rock-salt ScN | DFT (PBE) | DOS near E$_F$ (about ±0.2 eV) 0.021 states/eV per atom | Voigt–Reuss–Hill shear modulus 152.6 GPa | Young's modulus E in the Hill approximation 363.1 GPa | stiffness matrix element C11 373.2 GPa | stiffness matrix element C12 105.8 GPa | stiffness matrix element C44 166.7 GPa
Pd$_2$Pt$_3$ (space group #166) | SCAN | DOS near E$_F$ (about ±0.2 eV) 1.738 states/eV per atom
FeB-type TiSi, at 5 GPa | MS2 | DOS near E$_F$ (about ±0.2 eV) 0.264 states/eV per atom
CuGaS$_2$ (space group #156) | DFT (PBEsol) (remark: doubtful) | DOS near E$_F$ (about ±0.2 eV) 0.103 states/eV per atom
L12 TiPd$_3$ | RPBE (remark: doubtful) | DOS near E$_F$ (about ±0.2 eV) 0.387 states/eV per atom
MnFe$_2$Ni$_3$ (space group #47) | DFT (r2SCAN) (remark: doubtful: it relaxed to a cell whose proportions differ from the given one's by over 8%) | DOS near E$_F$ (about ±0.2 eV) 0.717 states/eV per atom | electron spin polarization in an energy window around E$_F$ -62.95 % | highest spin moment of any atom 3.559 μ_B
Ag$_3$Cu$_3$Ga$_2$ (space group #187) | rev-vdW-DF2 | DOS near E$_F$ (about ±0.2 eV) 0.303 states/eV per atom
HfNiGe (space group #129) | TPSS | DOS near E$_F$ (about ±0.2 eV) 0.449 states/eV per atom